Simulation summary

We ran rev-vdW-DF2 on an ordered monolayer of the phosphonic acid C18H39O3P (R-PO(OH)2 → RPO3H* + ½ H2, R = octadecyl) on clean Al(111) single-crystal surface (remark: not checked against measurements; a thicker slab binds a little more weakly; a small difference, which magnifies errors) and found that its ΔE_rxn per additional molecule for a coverage change from 3.63 to 4.15 nm⁻² (exothermic if negative) is -3.2 eV and its ΔE_rxn per additional molecule for a coverage change from 4.15 to 4.84 nm⁻² (exothermic if negative) is -3.8 eV.
We ran PBEsol on r2SCAN geometries on diffusion of interstitial Ag in cubic nickel disilicide (#225) (remark: not checked against measurements) and found that its migration barrier in all three dimensions is 0.94 eV and its formation energy of the highest transition state for Ag migration, referenced to bulk Ag is 4.92 eV.
When the gas-phase dissociation Ti(NEt2)4 → Ti(NEt2)3 + NEt2 is calculated with ωB97M-V//ωB97X-D3(BJ) (remark: not checked against measurements), the bond dissociation energy at 0 K is 3.19 eV.
We ran PW6B95-D3(BJ)//ωB97X-D3(BJ) on the gas-phase reaction Ru(dmbd)(CO)2 + Si(OH)(NH2)3 → RuH(OSi(NH2)3)(dmbd)(CO)2 (second reactant: a molecular model of a silanol on nitride; surface modeled: silicon nitride; dmbd: 2,3-dimethylbutadiene) (remark: not checked against measurements; the new group bends back onto the metal, which a surface may not allow) and found that its enthalpy of reaction at 298 K is -59.2 kJ mol⁻¹.
We ran r2SCAN+rVV10 on the band of the Si-O stretch of OH bonded to Si (mixed with the motion of the slab's own bonds; the highest in wavenumber of 3 such; one mode per cell) at the reacting site after the step O-H* + HfCl4 → O-HfCl3* + HCl on (10-10) surface of α-quartz SiO2 bearing 7.6 vicinal silanols per nm² (cell area 1.3 nm²) (remark: the product may have lower forms) and found that its mean bond length ⟨r⟩ of the stretching bonds is 1.604 Å, its Cartesian interatomic force constant along the bond is 30.5 eV/Å² and its fraction of the band's vibrational character from the assigned motion is 63 %.
When the reaction Hf(CH3O)(MeCp)2(CH3)* + H* → Hf(CH3O)(MeCp)(CH3)* + MeCpH* on Si-terminated HfSi(210) (axes b < c < a) (MeCpH: 1-methylcyclopentadiene) is calculated with optB88-vdW//rev-vdW-DF2 (remark: the same calculation in rev-vdW-DF2 missed its lab check; the path may rise further; only an estimate, as no saddle converged), the activation energy Ea (reference: reactants adsorbed separately) is 1.63 eV.
We ran a mean-field microkinetic model on optB88-vdW//rev-vdW-DF2 (worse than guessing on published processes) on thermal ALD of Ti5Si3 on Si/Ti-terminated Ti5Si3(0001) from TiCpCl3, then SiH4, then H2 (doses: 10 Pa for 2 s then 100 Pa for 10 s then 100 Pa for 10 s, with 5 s purges) (remark: this model missed its lab check; the model has no sink for the precursor's carbon, so any that stays limits growth; no growth of Ti5Si3, with solid SiC favoured; that may be false, as this functional puts deposition too far uphill) and found that its net growth per cycle (GPC) of Si at 300 °C is 0.00 atoms/nm², its net growth per cycle (GPC) of Ti at 300 °C is 0.00 atoms/nm², its net growth per cycle (GPC) of Si at 400 °C is 0.00 atoms/nm² and its net growth per cycle (GPC) of Ti at 400 °C is 0.00 atoms/nm².
When a Zn atom (bonded to 4 O; 3.89 Å from the defect) at an O vacancy holding one H (charge -1; as H on metal; the missing O was bonded to 2 Ga and 1 Zn; nearest metals Ga at 1.6 Å, Zn at 1.8 Å, Ga at 3.1 Å, Zn at 3.4 Å and Ga at 3.5 Å) in amorphous Ga-Zn-O with Ga:Zn = 2:1 is calculated with LAK on r2SCAN geometries (remark: such values missed their lab check; a learned potential made the glass; metals trap two of the electrons), the ⁶⁷Zn NQCC (C_Q) is 16.8 MHz.
We ran r2SCAN+rVV10 on a near-interface O vacancy complexed with 2 H atoms at a-HfO2/monolayer WS2 (1.1 angstroms inside the HfO2 (amorphous) from interface 1) (remark: one site in one model; the defect moves or rebonds away from this site; a lower structure may be missing; the passivant doesn't stay bonded at the defect; not checked against measurements) and found that its passivation reaction energy (negative if exothermic) exchanging atoms with H2 molecules at a Fermi level at mid-gap of monolayer WS2 is -0.87 eV.
We ran r²SCAN on P on Si's site next to Ti on Hf's site in HfSiO4 (I41/amd) (charge 0, C2v symmetry, local vibrational mode: the 2nd highest of 2) (remark: its lab check passed, but had no case like this; may lie within the host's longitudinal optical band) and found that its harmonic vibrational frequency is 1134 cm⁻¹.
We ran r²SCAN on an O atom (bonded to 1 Ga and 3 Zn; to 1 Ga and 2 Zn without the defect; 3.02 Å from the defect) at interstitial H (charge -1; as H on metal; nearest metals Zn at 1.7 Å, Zn at 1.7 Å, Zn at 2.8 Å, Zn at 3.1 Å and Ga at 3.2 Å) in amorphous Ga-Zn-O with Ga:Zn = 1:1 (remark: such values missed their lab check; a learned potential made the glass; usually not the lowest form at this charge; the sign means little, as η is near 1) and found that its ¹⁷O quadrupole coupling C_Q (eQV_zz/h) is -3.02 MHz and its asymmetry parameter of the nuclear quadrupole interaction is 0.98.
We ran r2SCAN on HSE06 geometries on a Zn dopant on an Al site adjacent to an Y dopant on an Al site (ZnAl–YAl) in α-alumina (charge +1, spin 1, about C1 symmetry, nucleus: O with 3 Al at 1.89 to 1.96 Å, 2.79 Å from the atom with the most spin) and found that its ¹⁷O nuclear quadrupole coupling e²Qq/h is -9.15 MHz and its net unpaired spin inside the atomic Voronoi polyhedron is 0.604 electrons.
We ran r2SCAN+rVV10//rev-vdW-DF2 on the reaction OH* → H* + O* on Ir(100) (remark: the same calculation in rev-vdW-DF2 missed its lab check) and found that its Ea from the adsorbed reactant is 0.94 eV.
We ran HSE on the Co interstitial (Co_i) in cubic calcium fluoride (remark: a lower state may be missing; a further charge may be stable; the carriers may be the host's own; a charge may not be stable; this method missed its lab check) and found that its most positive stable charge is 3 e.
We ran HSE on a P dopant on a Si site adjacent to a Cl dopant on a C site (PSi–ClC) in 4H-silicon carbide (#186) (4H polytype, charge +1, spin 1/2, on the hexagonal site of C and the hexagonal site of Si, about Cs symmetry, nucleus: Si with 4 C at 1.89 to 1.90 Å, 2.65 Å from the atom with the most spin) (remark: the isotropic part lacks core polarization) and found that its ²⁹Si principal hyperfine coupling constant (smallest in magnitude) is 0.99 MHz, its median-magnitude eigenvalue of A(²⁹Si) is 1.02 MHz and its ²⁹Si principal hyperfine coupling constant of largest magnitude is -3.28 MHz.
When an additional F atom in a-W2C (in one simulation cell, at the highest saddle point of the most favorable long-range diffusion path, 2.05, 2.05 and 2.06 Å from neighboring W atoms, excluding zero-point energy) is calculated with RPBE on rescaled r2SCAN geometries (remark: not checked against measurements; a most stable site has a host atom moved to another place, and a lower one may have been missed; an unconverged hop may be higher; for H in metallic glasses such barriers are mostly above the measured ones; a learned potential made the glass), the Ea for diffusion is 2.82 eV.
When a Li dopant on a Zn site adjacent to a Li dopant on a Zn site (LiZn–LiZn) in monoclinic IGZO (#10) (Ga and Zn ordered in rows, charge -1, spin 1/2, about Cs symmetry, nucleus: O with 1 Li at 1.95 Å and 3 In at 2.12 to 2.14 Å, 2.87 Å from the atom with the most spin, mean of 2 alike) is calculated with r2SCAN on HSE06 geometries, the ¹⁷O nuclear quadrupole coupling e²Qq/h is 2.76 MHz and the net unpaired spin inside the atomic Voronoi polyhedron is 0.030 electrons.
We ran transition-state theory with Eckart tunneling on ωB97M-V//ωB97X-D3(BJ) on the vapor-phase conversion of NbI5 to Nb(CH3CH(CH3)O)I4 by protonolysis with CH3CH(CH3)OH (byproduct HI) (remark: this method missed its lab check on rates) and found that its log10 of the high-pressure-limit rate constant (cm³ molecule⁻¹ s⁻¹) at 100 °C is -15.2, its log10 of the high-pressure-limit rate constant (cm³ molecule⁻¹ s⁻¹) at 200 °C is -15.4, its log10 of the high-pressure-limit rate constant (cm³ molecule⁻¹ s⁻¹) at 300 °C is -15.4 and its log10 of the high-pressure-limit rate constant (cm³ molecule⁻¹ s⁻¹) at 400 °C is -15.4.
When a Si dopant on a La site adjacent to a F dopant on an O site (SiLa–FO) in hexagonal lanthanum oxide (charge +2, on the O site with 6 La at 2.73 Å, atom: Si with 4 O at 1.65 to 1.68 Å, part of the defect) is calculated with HSE06 ΔSCF on r2SCAN geometries (remark: such values missed their lab check; the frozen core may make Si's shifts 10 to 20% too large), the Si 2p binding energy minus that of silicon substituting for lanthanum in charge state +1 is 0.10 eV.
When interstitial vanadium (V, which isn't a vacancy) in zinc-blende SiGe (F-43m) (an ordered alloy, charge +1, spin 2, about Td symmetry, nucleus: Ge with 4 Si at 2.38 to 2.40 Å, 4.89 Å from the atom with the most spin, mean of 4 alike) is calculated with HSE (remark: the ground state is unsure; a mean over unlike nuclei or directions), the net unpaired spin inside the atomic Voronoi polyhedron is 0.010 electrons, the s-projected spin magnetization within the atom's PAW sphere is 0.003 electrons and the d-orbital spin population in the atom's PAW sphere is 0.002 electrons.
When the isolated Rh adatom on Hf(0001) at an A step (square microfacet) is calculated with transition-state theory on PBEsol (remark: the same calculation in r2SCAN+rVV10 missed its lab check on barriers), the step-edge diffusion hop rate per path along the lower side of the step at 25 °C is 0.97 s⁻¹, the step-edge diffusion hop rate per path along the lower side of the step at 100 °C is 320 s⁻¹, the step-edge diffusion hop rate per path along the lower side of the step at 250 °C is 240000 s⁻¹ and the step-edge diffusion hop rate per path along the lower side of the step at 400 °C is 9.3e+06 s⁻¹.
We ran r²SCAN on a Ga atom (bonded to 4 O and 1 H; to 5 O without the defect; 1.72 Å from the defect) at an O vacancy with one H 3.6 Å away (charge -1; as H on metal; the missing O was bonded to 1 In and 2 Ga; the metals nearest to the vacant site are In at 1.5 Å, Ga at 1.7 Å, In at 2.5 Å, Ga at 3.0 Å and Ga at 3.3 Å) in amorphous In-Ga-O with In:Ga = 1:2 (remark: not checked against measurements; a learned potential made the glass; metals trap two of the electrons, and in HSE06 such forms are almost never as stable as charge +1; without the cell's charged background, about 0.2 eV higher per unit of positive charge; with the core hole its sign may differ) and found that its Ga 1s binding energy shift without final-state effects, relative to the Ga average in the defect-free film is 0.06 eV and its change in the atom's initial-state Ga 1s binding energy on introducing the defect is 0.41 eV.
When surface decomposition of Ru(C6H6)(1,3-cyclohexadiene)* to Ru(cyclo[CCHCHCHCHCH])(1,3-cyclohexadiene)* + H* on Ru(0001) bearing 7.5 CO per nm² (1.59 nm² cell, chd: 1,3-cyclohexadiene) is calculated with rev-vdW-DF2 (remark: this method missed its lab check on clean surfaces' barriers; the clean surface's cell may differ in width), the difference in gas-referenced transition-state energy between the covered and clean surfaces (covered − clean) is 0.09 eV.
We ran rev-vdW-DF2 on an ordered monolayer of the amine C4H11N (R-NH2 → RNH2*, R = butyl) on clean β-Mo2N (001) surface (molecules packed at 5.54 per nm², 1 to a cell) (remark: this kind of calculation missed its lab check; r2SCAN+rVV10's magnetism here may be an artefact; such changes were mostly too negative; its size may be too small, as electrons can leak through the layer) and found that its work function change upon coating is -2.52 eV.
We ran HSE on a Zr dopant on a Hf site adjacent to a Nb dopant on a Hf site (ZrHf–NbHf) in monoclinic hafnium oxide (#14) (charge -1, spin 1, about C1 symmetry, nucleus: Hf with 7 O at 2.04 to 2.26 Å, 3.41 Å from the atom with the most spin) (remark: hardly checked against measurements for such a metal; the isotropic part lacks core polarization) and found that its ¹⁷⁷Hf isotropic hyperfine parameter a_iso is 5.67 MHz and its ¹⁷⁷Hf anisotropic hyperfine parameter b (A∥ = a + 2b) is -0.13 MHz.
When S on O's site in β-Ga2O3 (C2/m) (on the O site with 3 Ga neighbours at a mean 1.91 Å, net spin 0 μB at charge +4 and 1 μB at charge +3, in a metastable form at charge +4) is calculated with r²SCAN (remark: it has rearranged away from the named sites; the same atoms are lower as another defect; one charge is never the lowest (negative U); the carrier changes its orbital on the way; from an extrapolated curve; such barriers missed their lab check, and real ones can be far lower), the classical e⁻ capture barrier (CCD curve crossing, q_initial = +4) is 0.01 eV and the Marcus activation energy for electron capture by the defect in charge state +4 is 0.06 eV.
We ran GGA-PBEsol on perovskite SrTiO3 with 4 Ca for Sr in 8 formula units (one quasi-random cell, (111) film clamped to the lattice of SrRuO3, space group P1, pseudocubic axes a ≤ b ≤ c) (remark: not checked against measurements; the perovskite cell's tilts and polarity may come from its cation order) and found that its maximum absolute deviation of the lattice angles α, β, γ from 90° is 1.0 degrees.
We ran PBE0-D3(BJ)/SMD//B3LYP-D4 with no outer waters on [Zr(OH)4(H2O)2](aq) + C6H6O3 ⇌ [Zr(C6H5O3)(OH)3(H2O)](aq) + 2 H2O (ligand, in any protonation state: maltolate) (remark: not checked against measurements, and ωB97M-V/SMD's mean absolute error on binding constants is 9.3 log units) and found that its decadic logarithm of Keq at 25 °C is 9.2.
When the HF-driven aqueous cleavage of the Si-N bond in the Si-rich SiN_x model cluster Si(SiH3)3-NHSiH3 (1 M etchant, 3 more waters treated explicitly, associative channel) is calculated with ωB97M-V/SMD//B3LYP-D4 (remark: this method missed its lab check; no saddle was found, so a constrained structure stands in for it), the ΔG‡(TS2) with respect to the separated reactants for Si–N bond scission at 25 °C is 3.2 kJ mol⁻¹.
We ran rev-vdW-DF2 on HCOOH adsorbed on Mo(110) with a precoverage of 3.6 PF3 nm⁻² (surface cell area 1.12 nm²) (remark: this method missed its lab check on clean surfaces) and found that its adsorption energy E_ads (negative = bound) is -1.84 eV and its ΔE_ads relative to the clean surface (positive = weaker adsorption) is -0.15 eV.
We ran r²SCAN on O bound to the Si vacancy in cubic cobalt disilicide (#225) (O with 1 Si and 2 Co neighbors) and found that its O LVM energy (lowest of 3 modes, fixed host) is 23 meV, its O LVM energy (middle of 3 modes, fixed host) is 70 meV and its ħω_max of the three O modes (fixed host) is 75 meV.
We ran DD-RSH-CAM on a Si dopant on an O site (SiO) in normal spinel magnesium aluminate (remark: an unsure finite-size correction; the host's gap may be too wide) and found that its transition level (5+/4+) above Ev is 2.98 eV and its transition level (5+/4+) below Ec is 6.25 eV.